With DFT-r2SCAN, we obtain for Sc4N in C2/m a density of 3.33 g/cm³, an energy above competing phases of 22 meV/atom, a cohesive energy of 5.04 eV/atom and a states at Fermi level of 0.57 per eV per atom.
Measurements on Ir3Si2 (hexagonal, P63/mmc) find a density of 15.22 g/cm³. Calculations on Ir3Si2 in P-3m1 with DFT-r2SCAN yield a density of 14.89 g/cm³, a cohesive energy of 6.82 eV/atom and a states at Fermi level of 0.196 per eV per atom.
With r2SCAN+U+rVV10, we obtain for AuVCl6 in P-1 (remark: the magnetic order is undecided) a magnetic moment of 0.12 μB/atom.
With r2SCAN+DMFT at 600 K with a fixed double counting, paramagnetic, we obtain for Fe2MnCr4 in I4/mmm (double counting: fixed, bands: r2scan, kelvin: 600) a paramagnet's gap by DMFT of 0.0 eV, a paramagnet's largest lasting local moment along one axis by DMFT of 1.36 μB and a largest instantaneous local moment along one axis by DMFT of 2.31 μB.
Calculations on CaNiIn2O5 in C2/m with r2SCAN+U yield a magnetic moment of 0.00 μB/atom.
With DFT-r2SCAN, we obtain for Ir6Ta2C in Fm-3m a magnetic moment of 0.00 μB/atom.
With DFT-r2SCAN, we obtain for Mo2InO6 in C2/m a volume of 11.7 Å³/atom.
Calculations on In4RhCo3 in Im-3m (double counting: fixed, bands: r2scan, kelvin: 600) with r2SCAN+DMFT at 600 K with a fixed double counting yield a magnetic ions' share of the states at the poorer edge of the gap by DMFT, taken as 0 if there is no gap or a wide band sets it of 0.00 %.
With r2SCAN+rVV10, we obtain for NaSrAuHgAs2 in P21/m a bulk modulus of 44 GPa.
With DFT-r2SCAN, we obtain for Lu4O5 in P1 a density of 9.92 g/cm³, an energy above competing phases of 86 meV/atom and a cohesive energy of 6.99 eV/atom.
With DFT-r2SCAN, we obtain for the (01-18) facet of Sc3B4C in R-3m a surface energy of 2.02 J/m2.
Calculations on Mg3SbP in P63cm with PET-MAD, harmonic, on a structure that the potential relaxed and DFT didn't yield a lowest optical phonon at Γ (negative if imaginary) by a learned potential of 47 cm⁻¹, a highest phonon at Γ without the LO shift by a learned potential of 448 cm⁻¹, a lowest phonon among the waves that double the cell (negative if imaginary) by a learned potential of 31 cm⁻¹, a most imaginary phonon (negative, or 0 if there is none) by a learned potential of 0 cm⁻¹, a top of the phonon spectrum by a learned potential of 448 cm⁻¹ and a mean phonon frequency by a learned potential of 198 cm⁻¹.
With DFT-r2SCAN, we obtain for Zr6NS5O21F15 in P1 a density of 2.71 g/cm³, an energy above competing phases of 87 meV/atom and a cohesive energy of 5.24 eV/atom.
Calculations on Tl2Pm3Ca3ON in R3m with r2SCAN+rVV10 yield a lowest optical vibration at Γ of -38 cm⁻¹ and a highest vibration at Γ, without the longitudinal shift of 412 cm⁻¹.
Calculations on AuSr3PO2 in P-3 with DFT-r2SCAN yield a magnetic moment of 0.00 μB/atom.
With r2SCAN+rVV10, we obtain for BiBaCs in P4/nmm a density of 4.93 g/cm³ and a cohesive energy of 2.74 eV/atom.
Calculations on MoTiP2 in Imm2 with DFT-r2SCAN yield a magnetic moment of 0.00 μB/atom.
Calculations on FeAgRbF6 in I-4m2 with r2SCAN+U yield a density of 4.15 g/cm³ and an energy above competing phases of 29 meV/atom.
With diffusion Monte Carlo on cohesion (with LDA's fixed nodes, against r2SCAN), we obtain for Be2ScCN in P3m1 a correction by diffusion Monte Carlo to the cohesive energy of -0.21 eV per atom.
With r2SCAN+rVV10, we obtain for YSbS3 in Pnma (no spin) a density of 4.63 g/cm³ and a cohesive energy of 4.57 eV/atom.
Calculations on RuSi2O6 in P21 with DFT-r2SCAN yield a magnetic moment of 0.00 μB/atom.
Calculations on Ti3SiO6 in Pbcm with r2SCAN+U yield a volume of 10.8 Å³/atom.
Calculations on MnYSr2O5 in Pnma with r2SCAN+U yield a density of 5.30 g/cm³ and an energy above competing phases of 114 meV/atom.
Calculations on ordered KSrZr0.375Ti0.625RuO6 in R3m with DFT-r2SCAN yield a largest atomic moment of 1.44 μB, a magnetisation of 0.00 T and a lead of parallel spins over the best other order of -121 meV per magnetic atom.
Calculations on Fe(OH)Br in C2/m with r2SCAN+U+rVV10 yield a shear modulus of 17 GPa and a Young's modulus of 44 GPa.
With DFT-r2SCAN, we obtain for the (010) surface of InVO4 in P-1 an ionization potential of 7.50 eV.
Calculations on SnIrNiMnV4 in Pmmm with DFT-r2SCAN yield a volume of 14.1 Å³/atom.
Calculations on the (001) surface of CsK2LiGe3Si in Pnma with DFT-r2SCAN yield an ionization potential of 2.36 eV.
Calculations on La3CuO5 in P21/c with DFT-r2SCAN yield a volume of 18.6 Å³/atom.
With DFT-r2SCAN, we obtain for Sc3Sr3Sb4 in P2/m a density of 4.71 g/cm³, an energy above competing phases of 60 meV/atom, a cohesive energy of 3.84 eV/atom and a states at Fermi level of 0.34 per eV per atom.
With DFT-r2SCAN, we obtain for Ga8Fe4Y in I4/mmm a density of 7.51 g/cm³, a cohesive energy of 3.74 eV/atom and a states at Fermi level of 0.403 per eV per atom.
With r2SCAN+U, we obtain for FeBiSr2O6 in P21/c a largest atomic moment of 3.95 μB, a magnetisation of 0.00 T and a lead of parallel spins over the best other order of -80 meV per magnetic atom.